Simulation summary

| Compound | Space group | Theory | Result | observed |
|---|---|---|---|---|
| Ca2MgRhO6 | C2/m | r2SCAN shifted to the HSE06 gap | refractive index at long wavelengths 2.98; electronic permittivity 8.89; refractive index at 589 nm 3.04; birefringence at long wavelengths 0.177; birefringence at 589 nm 0.246; onset of direct absorption at 1 per μm 1.43 eV | - |
| CsNaWF6 | P-31c | r2SCAN+U shifted to the HSE06 gap | refractive index at long wavelengths 1.45; electronic permittivity 2.11; refractive index at 589 nm 1.47; birefringence at long wavelengths 0.007; birefringence at 589 nm 0.005; onset of direct absorption at 1 per μm 6.09 eV | - |
| aluminum arsenate (AlAsO4) | I41md | r2SCAN shifted to the HSE06 gap | refractive index at long wavelengths 1.90; electronic permittivity 3.61; refractive index at 589 nm 1.93; birefringence at long wavelengths 0.059; birefringence at 589 nm 0.054; Abbe number 38 | AlAsO4 (trigonal, P3121): refractive index 1.596 (at 589.6 nm) |
| Ra2RhNbO6 | Fm-3m | r2SCAN shifted to the HSE06 gap | refractive index at long wavelengths 2.38; electronic permittivity 5.66; refractive index at 589 nm 2.48; onset of direct absorption at 1 per μm 3.01 eV; computed onset above band gap 0.34 eV; onset of direct absorption at 10 per μm 3.97 eV | - |
| C15H8F2O | Pmn21 | r2SCAN+rVV10 shifted to the HSE06 gap | refractive index at long wavelengths 1.82; electronic permittivity 3.31; refractive index at 589 nm 1.90; birefringence at long wavelengths 0.501; birefringence at 589 nm 0.614; Abbe number 14 | - |
| Rb2CaVF6 | Fm-3m | r2SCAN+U shifted to the HSE06 gap | refractive index at long wavelengths 1.49; electronic permittivity 2.23; refractive index at 589 nm 1.50; Abbe number 78; onset of direct absorption at 1 per μm 5.50 eV; computed onset above band gap 2.00 eV | - |
| Sr2Cu2NpS5 | C2/m | r2SCAN shifted to the HSE06 gap | refractive index at long wavelengths 2.57; electronic permittivity 6.59; refractive index at 589 nm 3.18; birefringence at long wavelengths 0.243; birefringence at 589 nm 0.910; onset of direct absorption at 1 per μm 1.97 eV | - |
| Sr4Al6O12S | I-43m | r2SCAN shifted to the HSE06 gap | refractive index at long wavelengths 1.64; electronic permittivity 2.68; refractive index at 589 nm 1.66; Abbe number 36; onset of direct absorption at 1 per μm 4.49 eV; computed onset above band gap 0.04 eV | - |
| ScCrO4 | C2221 | r2SCAN+U shifted to the HSE06 gap | refractive index at long wavelengths 2.25; electronic permittivity 5.07; refractive index at 589 nm 2.66; birefringence at long wavelengths 0.129; birefringence at 589 nm 0.213; onset of direct absorption at 1 per μm 1.91 eV | - |
| CaH2P4O12 | P21/c | r2SCAN shifted to the HSE06 gap | refractive index at long wavelengths 1.53; electronic permittivity 2.34; refractive index at 589 nm 1.54; birefringence at long wavelengths 0.046; birefringence at 589 nm 0.047; Abbe number 84 | - |
| MnMoTeO6 | P21212 | r2SCAN+U+rVV10 shifted to the HSE06 gap | refractive index at long wavelengths 2.18; electronic permittivity 4.76; refractive index at 589 nm 2.27; birefringence at long wavelengths 0.172; birefringence at 589 nm 0.200; Abbe number 18 | - |
| CsAcSeS | R3m | r2SCAN+rVV10 shifted to the HSE06 gap | refractive index at long wavelengths 2.12; electronic permittivity 4.49; refractive index at 589 nm 2.22; birefringence at long wavelengths 0.050; birefringence at 589 nm 0.066; Abbe number 15 | - |
| C14H14B2N2NiO8S4 | P-1 | r2SCAN+rVV10 shifted to the HSE06 gap | refractive index at long wavelengths 1.96; electronic permittivity 3.84; refractive index at 589 nm 2.18; birefringence at long wavelengths 0.536; birefringence at 589 nm 0.682; onset of direct absorption at 1 per μm 2.32 eV | - |
| Sr8CaCu4Re3O24 | Pm-3m | r2SCAN shifted to the HSE06 gap | refractive index at long wavelengths 2.50; electronic permittivity 6.27; refractive index at 589 nm 3.51; onset of direct absorption at 1 per μm 2.11 eV; computed onset above band gap 0.00 eV; onset of direct absorption at 10 per μm 2.15 eV | - |
| AgNi2F6 | P42/mnm | r2SCAN+U shifted to the HSE06 gap | refractive index at long wavelengths 1.72; electronic permittivity 2.96; refractive index at 589 nm 1.81; birefringence at long wavelengths 0.005; birefringence at 589 nm 0.038; onset of direct absorption at 1 per μm 2.84 eV | - |
| LiUI4Br2 | C2/m | r2SCAN+rVV10 shifted to the HSE06 gap | refractive index at long wavelengths 2.21; electronic permittivity 4.89; refractive index at 589 nm 2.70; birefringence at long wavelengths 0.187; birefringence at 589 nm 0.469; onset of direct absorption at 1 per μm 2.03 eV | - |
| Sr2CeMgS5 | Cmc21 | r2SCAN shifted to the HSE06 gap | refractive index at long wavelengths 2.36; electronic permittivity 5.55; refractive index at 589 nm 2.61; birefringence at long wavelengths 0.116; birefringence at 589 nm 0.185; onset of direct absorption at 1 per μm 2.35 eV | - |
| FrTiSe2 | C2/c | r2SCAN+rVV10 shifted to the HSE06 gap | refractive index at long wavelengths 2.18; electronic permittivity 4.76; refractive index at 589 nm 2.35; birefringence at long wavelengths 0.393; birefringence at 589 nm 0.569; onset of direct absorption at 1 per μm 2.45 eV | - |
| FeTa3(PO4)6 | R3 | r2SCAN+U shifted to the HSE06 gap | refractive index at long wavelengths 1.72; electronic permittivity 2.97; refractive index at 589 nm 1.76; birefringence at long wavelengths 0.009; birefringence at 589 nm 0.010; Abbe number 32 | - |
| K2(H3PO4)(SeO4) | Pc | r2SCAN shifted to the HSE06 gap | refractive index at long wavelengths 1.55; electronic permittivity 2.40; refractive index at 589 nm 1.56; birefringence at long wavelengths 0.042; birefringence at 589 nm 0.043; Abbe number 69 | - |
| SrCaGa4O8 | Imm2 | r2SCAN shifted to the HSE06 gap | refractive index at long wavelengths 1.76; electronic permittivity 3.08; refractive index at 589 nm 1.78; birefringence at long wavelengths 0.042; birefringence at 589 nm 0.046; Abbe number 39 | - |
| C16H19OP | Pc | r2SCAN+rVV10 shifted to the HSE06 gap | refractive index at long wavelengths 1.74; electronic permittivity 3.01; refractive index at 589 nm 1.77; birefringence at long wavelengths 0.110; birefringence at 589 nm 0.121; Abbe number 27 | - |
| ordered Mg0.5Hg0.5Br | R-3m | r2SCAN+rVV10 shifted to the HSE06 gap | refractive index at long wavelengths 2.03; electronic permittivity 4.11; refractive index at 589 nm 2.18; birefringence at long wavelengths 0.180; birefringence at 589 nm 0.314; Abbe number 7.0 | - |
| C19H17ClO2 | P-1 | r2SCAN+rVV10 shifted to the HSE06 gap | refractive index at long wavelengths 1.76; electronic permittivity 3.08; refractive index at 589 nm 1.80; birefringence at long wavelengths 0.215; birefringence at 589 nm 0.251; Abbe number 24 | - |
| Fr2RbF3 | Immm | r2SCAN shifted to the HSE06 gap | refractive index at long wavelengths 1.55; electronic permittivity 2.40; refractive index at 589 nm 1.56; birefringence at long wavelengths 0.004; birefringence at 589 nm 0.005; Abbe number 72 | - |
| BaSrFe4O8 | Cmc21 | r2SCAN+U shifted to the HSE06 gap | refractive index at long wavelengths 1.96; electronic permittivity 3.84; refractive index at 589 nm 2.02; birefringence at long wavelengths 0.005; birefringence at 589 nm 0.006; Abbe number 22 | - |
| CsNaZnS2 | C2/c | r2SCAN+rVV10 shifted to the HSE06 gap | refractive index at long wavelengths 2.02; electronic permittivity 4.09; refractive index at 589 nm 2.09; birefringence at long wavelengths 0.082; birefringence at 589 nm 0.089; Abbe number 19 | - |
| Ba2Np3S8 | C2/m | r2SCAN+rVV10 shifted to the HSE06 gap | refractive index at long wavelengths 2.31; electronic permittivity 5.32; refractive index at 589 nm 2.58; birefringence at long wavelengths 0.214; birefringence at 589 nm 0.417; onset of direct absorption at 1 per μm 2.28 eV | - |
| BaEr4Si5O17 | P21/m | r2SCAN shifted to the HSE06 gap | refractive index at long wavelengths 1.71; electronic permittivity 2.92; refractive index at 589 nm 1.73; birefringence at long wavelengths 0.024; birefringence at 589 nm 0.025; Abbe number 67 | - |
| wolframite-type MnMoO4 | P2/c | r2SCAN+U shifted to the HSE06 gap | refractive index at long wavelengths 2.48; electronic permittivity 6.17; refractive index at 589 nm 2.72; birefringence at long wavelengths 0.273; birefringence at 589 nm 0.372; onset of direct absorption at 1 per μm 2.69 eV | MnMoO4 (C2/m): refractive index 2.11 (mean index, strongly birefringent) |
| Ca2MnAs2 | Cmc21 | r2SCAN shifted to the HSE06 gap | refractive index at long wavelengths 2.90; electronic permittivity 8.42; refractive index at 589 nm 3.59; birefringence at long wavelengths 0.048; birefringence at 589 nm 0.140; onset of direct absorption at 1 per μm 2.13 eV | - |
| Li3Cr3GeO8 | R-3m | r2SCAN+U shifted to the HSE06 gap | refractive index at long wavelengths 1.95; electronic permittivity 3.81; refractive index at 589 nm 1.99; birefringence at long wavelengths 0.164; birefringence at 589 nm 0.178; Abbe number 39 | - |